{"compound": "B2 Ca1 O6 Sn1", "space_group": "R-3", "method": "DFT-PBE", "a [Å]": 4.919, "c [Å]": 16.35, "experiment": "a = 4.85 Å (nordenskioldine)"}
{"compound": "Cr1 Mo3", "space_group": "Fm-3m", "method": "DFT-PBE", "volume per atom [Å³ per atom]": 15}
{"compound": "Cd1 Hg3 Pb2 Se2 Te4", "space_group": "Cm", "method": "LAK", "remark": "doubtful: it includes the strain energy of another functional's geometry", "formation enthalpy [eV per atom]": -0.3}
{"compound": "TiCoCuAl", "space_group": "P4mm", "method": "SevenNet-0 (machine-learned potential)", "remark": "without LO-TO splitting", "highest Γ-point phonon frequency [cm-1]": 291}